Simulation summary

formula, space group, system, functional, result
Pd8Au2Te (palladium gold telluride), "C2/m, #12", -, OFR2, density of states within about 0.4 eV of the Fermi level 0.903 states/eV per atom
WPdNi2Ge2 (tungsten palladium nickel germanide), "P4mm, #99", -, HSE06, density of states within about 0.4 eV of the Fermi level 0.474 states/eV per atom
InNiBi intermetallic, "F-43m, #216", "platinum incorporated on the nickel sublattice (Pt_{Ni}), 1 in 8", r²SCAN, density of states within about 0.4 eV of the Fermi level 0.426 states/eV per atom
Y4InS2 (yttrium indium sulfide), "P21/m, #11", "neutral yttrium interstitial (Y_{i}), 28-atom cell", PBEsol, density of states within about 0.4 eV of the Fermi level 0.646 states/eV per atom
Sc4CSe3, Cmmm, "V substituting for Sc (12-fold site), 1 in 16", LDA, density of states within about 0.4 eV of the Fermi level 0.422 states/eV per atom; spin polarisation near the Fermi level 7.26 %; net spin moment of the cell 1.686 μB; largest spin moment on one atom 1.938 μB
TiCu2Al intermetallic, "Fm-3m, #225", -, LDA, density of states within about 0.4 eV of the Fermi level 0.481 states/eV per atom
CaY2ZrAs4 (calcium yttrium zirconium arsenide), "P2/m, #10", -, HSE06, density of states within about 0.4 eV of the Fermi level 0.105 states/eV per atom
Sc2TaCo3, P4/mmm, -, PBEsol, density of states within about 0.4 eV of the Fermi level 0.820 states/eV per atom; spin polarisation near the Fermi level 4.71 %; shear modulus (Hill average) 57.80 GPa; Young's modulus (Hill average) 152.6 GPa; elastic constant C11 214.6 GPa; elastic constant C12 109.3 GPa
Ba3Ru2O7, I4/mmm, "Cl substituting for O (site 2 of 3), 3.57% Cl", r²SCAN, density of states within about 0.4 eV of the Fermi level 0.310 states/eV per atom; spin polarisation near the Fermi level -69.77 %; net spin moment of the cell 16.08 μB; largest spin moment on one atom 1.355 μB
HfCrAs (hafnium chromium arsenide), "P31m, #157", "molybdenum incorporated on the chromium sublattice (Mo_{Cr}), 1 in 9", PBEsol, density of states within about 0.4 eV of the Fermi level 0.715 states/eV per atom
LiPd2 intermetallic, "Fd-3m, #227", "gold incorporated on the lithium sublattice (Au_{Li}), 1 in 8", LAK, density of states within about 0.4 eV of the Fermi level 0.469 states/eV per atom
Sc4RuIr3 intermetallic, "I4/mmm, #139", "neutral ruthenium monovacancy (V_{Ru}), 32-atom cell", SG4, density of states within about 0.4 eV of the Fermi level 0.348 states/eV per atom
Sr4Mg3 intermetallic, "Cmmm, #65", "indium incorporated on the magnesium sublattice (In_{Mg}), 1 in 12", HSE12, density of states within about 0.4 eV of the Fermi level 0.790 states/eV per atom
Y4As3Te, Pmmm, -, LDA, density of states within about 0.4 eV of the Fermi level 0.249 states/eV per atom
Au2AgTe4 (gold silver telluride), "C2/c, #15", "neutral silver monovacancy (V_{Ag}), 28-atom cell", optPBE-vdW, density of states within about 0.4 eV of the Fermi level 0.470 states/eV per atom
TiNb6Ga intermetallic, "Amm2, #38", -, mBEEF, density of states within about 0.4 eV of the Fermi level 1.017 states/eV per atom